DFT results

According to r2SCAN and r2SCAN+rVV10, K2P3 [Fddd, orthorhombic] has a maximum polar-mode LO frequency ωLO of 517 cm^-1.
At the DFT (r2SCAN) level, O 1s in Y3ScO6 [R-3, rhombohedral] (reference: IrO2, in space group 136) shows a VBM-referenced binding energy (BE) of 527.42 eV, a core-electron binding energy shift (ΔCEBE) of -2.58 eV, an initial-state shift of -4.26 eV and a core-hole screening contribution to the binding energy shift of 1.68 eV.
At the r2SCAN+rVV10 level, Tl2CO3 [C2/m, monoclinic] (remark: without LO-TO splitting) shows a highest phonon wavenumber at q = 0 (without LO–TO splitting) of 1415 cm^-1.
According to DFT (r2SCAN), SrZrF6 [Cmme, orthorhombic] (remark: has imaginary modes) has a maximum polar-mode LO frequency ωLO of 612 cm^-1.
According to DFT (r2SCAN), InSe2O5F [C222_1, orthorhombic] has a gravimetric heat capacity at constant volume (298 K) of 0.469 kJ/(kg K).
At the r2SCAN+SOC level, hole-type charge carriers in CaS2O7 [P-1, triclinic] (remark: The holes are so heavy that they may hop rather than move in bands, which the calculation assumes) shows a peak relaxation-time-normalized power factor at 300 K of 2.1 ×10¹⁰ W/(m K² s), a peak relaxation-time-normalized power factor at 600 K of 2.2 ×10¹⁰ W/(m K² s) and a peak relaxation-time-normalized power factor at 900 K of 2.4 ×10¹⁰ W/(m K² s).
According to r2SCAN+rVV10, K2SiP2 [Ibam, orthorhombic] (temperature: 300 K) has a κ-weighted median phonon group velocity for transport along the least conductive direction of 1.6 km s⁻¹ and a τ_median of heat carriers along the axis of smallest κ of 4.7 ps.
At the DFT (r2SCAN) level, Ta4AlC3 [P63/mmc] (at 300 K) shows a size of cubic forces relative to harmonic forces in per cent for classical thermal motion of 12, a four-phonon share of heat-carrying phonon scattering in per cent of 11 and an off-diagonal contribution to lattice thermal conductivity in percent of 0.00.